- NaMnMoF<sub>6</sub> [P-31c, #163]: r²SCAN+U shifted to the HSE06 gap absorption threshold for vertical transitions at α = 1 μm⁻¹ 5.34 eV, calculated absorption onset energy minus bandgap 0.97 eV, absorption threshold for vertical transitions at α = 10 μm⁻¹ 8.36 eV, direct contribution to the absorption coefficient at 589 nm 0.00 per μm, η<sub>max</sub> of an ideal 0.5 μm thick solar cell (direct transitions only) 0.0 %
- GaNbO4 [C2/m]: r²SCAN shifted to the HSE06 gap absorption threshold for vertical transitions at α = 1 μm⁻¹ 5.50 eV, calculated absorption onset energy minus bandgap 0.38 eV, absorption threshold for vertical transitions at α = 10 μm⁻¹ 5.64 eV, direct contribution to the absorption coefficient at 589 nm 0.00 per μm, η<sub>max</sub> of an ideal 0.5 μm thick solar cell (direct transitions only) 0.0 %
- Zn<sub>3</sub>ScAlO<sub>6</sub> [R3m, #160]: r²SCAN shifted to the HSE06 gap absorption threshold for vertical transitions at α = 1 μm⁻¹ 3.92 eV, calculated absorption onset energy minus bandgap 0.02 eV, absorption threshold for vertical transitions at α = 10 μm⁻¹ 5.44 eV, direct contribution to the absorption coefficient at 589 nm 0.00 per μm, η<sub>max</sub> of an ideal 0.5 μm thick solar cell (direct transitions only) 0.1 %
- BaNi(SeO<sub>4</sub>)<sub>2</sub> [R-3, #148]: r²SCAN+U shifted to the HSE06 gap absorption threshold for vertical transitions at α = 1 μm⁻¹ 5.85 eV, calculated absorption onset energy minus bandgap 0.71 eV, absorption threshold for vertical transitions at α = 10 μm⁻¹ 6.32 eV, direct contribution to the absorption coefficient at 589 nm 0.00 per μm, η<sub>max</sub> of an ideal 0.5 μm thick solar cell (direct transitions only) 0.0 %
- Li<sub>2</sub>PdF<sub>4</sub> [P2<sub>1</sub>/c, #14]: r²SCAN shifted to the HSE06 gap absorption threshold for vertical transitions at α = 1 μm⁻¹ 4.20 eV, calculated absorption onset energy minus bandgap 1.24 eV, absorption threshold for vertical transitions at α = 10 μm⁻¹ 4.56 eV, direct contribution to the absorption coefficient at 589 nm 0.00 per μm, η<sub>max</sub> of an ideal 0.5 μm thick solar cell (direct transitions only) 1.8 %
- C<sub>7</sub>H<sub>6</sub>BrCl [Pna2<sub>1</sub>, #33]: r²SCAN+rVV10 shifted to the HSE06 gap absorption threshold for vertical transitions at α = 1 μm⁻¹ 4.56 eV, calculated absorption onset energy minus bandgap 0.05 eV, absorption threshold for vertical transitions at α = 10 μm⁻¹ 4.62 eV, direct contribution to the absorption coefficient at 589 nm 0.00 per μm, η<sub>max</sub> of an ideal 0.5 μm thick solar cell (direct transitions only) 0.0 %
- monoclinic Sr2OIBr [C2/m, #12]: r²SCAN+rVV10 shifted to the HSE06 gap absorption threshold for vertical transitions at α = 1 μm⁻¹ 4.99 eV, calculated absorption onset energy minus bandgap 0.18 eV, absorption threshold for vertical transitions at α = 10 μm⁻¹ 5.74 eV, direct contribution to the absorption coefficient at 589 nm 0.00 per μm, η<sub>max</sub> of an ideal 0.5 μm thick solar cell (direct transitions only) 0.0 %
- AcCrUO<sub>6</sub> [P-31c, #163]: r²SCAN+U shifted to the HSE06 gap absorption threshold for vertical transitions at α = 1 μm⁻¹ 3.41 eV, calculated absorption onset energy minus bandgap 0.25 eV, absorption threshold for vertical transitions at α = 10 μm⁻¹ 4.08 eV, direct contribution to the absorption coefficient at 589 nm 0.00 per μm, η<sub>max</sub> of an ideal 0.5 μm thick solar cell (direct transitions only) 1.5 %
- K<sub>2</sub>FeGeO<sub>4</sub> [I-4, #82]: r²SCAN+U shifted to the HSE06 gap absorption threshold for vertical transitions at α = 1 μm⁻¹ 3.83 eV, calculated absorption onset energy minus bandgap 1.02 eV, absorption threshold for vertical transitions at α = 10 μm⁻¹ 5.51 eV, direct contribution to the absorption coefficient at 589 nm 0.00 per μm, η<sub>max</sub> of an ideal 0.5 μm thick solar cell (direct transitions only) 0.4 %
- LiTaO<sub>2</sub>F<sub>2</sub> [P2<sub>1</sub>/c, #14]: r²SCAN shifted to the HSE06 gap absorption threshold for vertical transitions at α = 1 μm⁻¹ 5.88 eV, calculated absorption onset energy minus bandgap 0.08 eV, absorption threshold for vertical transitions at α = 10 μm⁻¹ 5.97 eV, direct contribution to the absorption coefficient at 589 nm 0.00 per μm, η<sub>max</sub> of an ideal 0.5 μm thick solar cell (direct transitions only) 0.0 %
- C<sub>4</sub>H<sub>17</sub>N<sub>2</sub>O<sub>12</sub>P<sub>3</sub>Zn<sub>2</sub> [Pc, #7]: r²SCAN+rVV10 shifted to the HSE06 gap absorption threshold for vertical transitions at α = 1 μm⁻¹ 7.27 eV, calculated absorption onset energy minus bandgap 0.61 eV, absorption threshold for vertical transitions at α = 10 μm⁻¹ 7.97 eV, direct contribution to the absorption coefficient at 589 nm 0.00 per μm, η<sub>max</sub> of an ideal 0.5 μm thick solar cell (direct transitions only) 0.0 %
- AgCuF<sub>3</sub> [P-1, #2]: r²SCAN shifted to the HSE06 gap absorption threshold for vertical transitions at α = 1 μm⁻¹ 3.78 eV, calculated absorption onset energy minus bandgap 0.00 eV, absorption threshold for vertical transitions at α = 10 μm⁻¹ 3.78 eV, direct contribution to the absorption coefficient at 589 nm 0.00 per μm, η<sub>max</sub> of an ideal 0.5 μm thick solar cell (direct transitions only) 0.3 %
- monoclinic PbN2Cl2 [C2/m, #12]: r²SCAN shifted to the HSE06 gap + SOC absorption threshold for vertical transitions at α = 1 μm⁻¹ 4.15 eV, calculated absorption onset energy minus bandgap 0.66 eV, absorption threshold for vertical transitions at α = 10 μm⁻¹ 4.36 eV, direct contribution to the absorption coefficient at 589 nm 0.00 per μm, η<sub>max</sub> of an ideal 0.5 μm thick solar cell (direct transitions only) 0.0 %
- C<sub>8</sub>H<sub>6</sub>BCl<sub>2</sub>N [P-1, #2]: r²SCAN+rVV10 shifted to the HSE06 gap absorption threshold for vertical transitions at α = 1 μm⁻¹ 3.79 eV, calculated absorption onset energy minus bandgap 0.00 eV, absorption threshold for vertical transitions at α = 10 μm⁻¹ 3.82 eV, direct contribution to the absorption coefficient at 589 nm 0.00 per μm, η<sub>max</sub> of an ideal 0.5 μm thick solar cell (direct transitions only) 0.3 %
- RbH<sub>3</sub> [R3m, #160]: r²SCAN shifted to the HSE06 gap absorption threshold for vertical transitions at α = 1 μm⁻¹ 4.52 eV, calculated absorption onset energy minus bandgap 0.14 eV, absorption threshold for vertical transitions at α = 10 μm⁻¹ 4.52 eV, direct contribution to the absorption coefficient at 589 nm 0.00 per μm, η<sub>max</sub> of an ideal 0.5 μm thick solar cell (direct transitions only) 0.0 %
- Y<sub>2</sub>MgVO<sub>6</sub> [R-3, #148]: r²SCAN+U shifted to the HSE06 gap absorption threshold for vertical transitions at α = 1 μm⁻¹ 2.92 eV, calculated absorption onset energy minus bandgap 0.14 eV, absorption threshold for vertical transitions at α = 10 μm⁻¹ 2.93 eV, direct contribution to the absorption coefficient at 589 nm 0.00 per μm, η<sub>max</sub> of an ideal 0.5 μm thick solar cell (direct transitions only) 3.1 %
- C<sub>4</sub>H<sub>6</sub>B<sub>12</sub>Cs<sub>2</sub>I<sub>12</sub>N<sub>2</sub> [C2/m, #12]: r²SCAN+rVV10 shifted to the HSE06 gap absorption threshold for vertical transitions at α = 1 μm⁻¹ 3.47 eV, calculated absorption onset energy minus bandgap 0.66 eV, absorption threshold for vertical transitions at α = 10 μm⁻¹ 5.56 eV, direct contribution to the absorption coefficient at 589 nm 0.00 per μm, η<sub>max</sub> of an ideal 0.5 μm thick solar cell (direct transitions only) 1.7 %
- BaSr<sub>2</sub>WN<sub>4</sub> [Pbca, #61]: r²SCAN shifted to the HSE06 gap absorption threshold for vertical transitions at α = 1 μm⁻¹ 3.47 eV, calculated absorption onset energy minus bandgap 0.09 eV, absorption threshold for vertical transitions at α = 10 μm⁻¹ 3.67 eV, direct contribution to the absorption coefficient at 589 nm 0.00 per μm, η<sub>max</sub> of an ideal 0.5 μm thick solar cell (direct transitions only) 1.4 %
- BaLa2CoO5 [Immm]: r²SCAN+U shifted to the HSE06 gap absorption threshold for vertical transitions at α = 1 μm⁻¹ 3.93 eV, calculated absorption onset energy minus bandgap 0.88 eV, absorption threshold for vertical transitions at α = 10 μm⁻¹ 5.00 eV, direct contribution to the absorption coefficient at 589 nm 0.00 per μm, η<sub>max</sub> of an ideal 0.5 μm thick solar cell (direct transitions only) 0.4 %
- Nd<sub>2</sub>Ta<sub>2</sub>O<sub>7</sub>Cl<sub>2</sub> [C2/m, #12]: r²SCAN shifted to the HSE06 gap (remark: 4f levels left out) absorption threshold for vertical transitions at α = 1 μm⁻¹ 4.78 eV, calculated absorption onset energy minus bandgap 0.11 eV, absorption threshold for vertical transitions at α = 10 μm⁻¹ 5.56 eV, direct contribution to the absorption coefficient at 589 nm 0.00 per μm, η<sub>max</sub> of an ideal 0.5 μm thick solar cell (direct transitions only) 0.0 %
- CrAsO<sub>4</sub> [Cmcm, #63]: r²SCAN+U shifted to the HSE06 gap absorption threshold for vertical transitions at α = 1 μm⁻¹ 4.35 eV, calculated absorption onset energy minus bandgap 0.39 eV, absorption threshold for vertical transitions at α = 10 μm⁻¹ 5.62 eV, direct contribution to the absorption coefficient at 589 nm 0.00 per μm, η<sub>max</sub> of an ideal 0.5 μm thick solar cell (direct transitions only) 0.0 %
- MgFeP<sub>4</sub>O<sub>12</sub> [C2/c, #15]: r²SCAN+U shifted to the HSE06 gap absorption threshold for vertical transitions at α = 1 μm⁻¹ 5.91 eV, calculated absorption onset energy minus bandgap 1.42 eV, absorption threshold for vertical transitions at α = 10 μm⁻¹ 7.60 eV, direct contribution to the absorption coefficient at 589 nm 0.00 per μm, η<sub>max</sub> of an ideal 0.5 μm thick solar cell (direct transitions only) 0.0 %
- La<sub>2</sub>MgPtO<sub>6</sub> [R-3, #148]: r²SCAN shifted to the HSE06 gap absorption threshold for vertical transitions at α = 1 μm⁻¹ 4.32 eV, calculated absorption onset energy minus bandgap 0.32 eV, absorption threshold for vertical transitions at α = 10 μm⁻¹ 4.57 eV, direct contribution to the absorption coefficient at 589 nm 0.00 per μm, η<sub>max</sub> of an ideal 0.5 μm thick solar cell (direct transitions only) 0.0 %
- GeH2I2 [C2/m]: r²SCAN+rVV10 shifted to the HSE06 gap absorption threshold for vertical transitions at α = 1 μm⁻¹ 3.16 eV, calculated absorption onset energy minus bandgap 0.39 eV, absorption threshold for vertical transitions at α = 10 μm⁻¹ 3.18 eV, direct contribution to the absorption coefficient at 589 nm 0.00 per μm, η<sub>max</sub> of an ideal 0.5 μm thick solar cell (direct transitions only) 2.6 %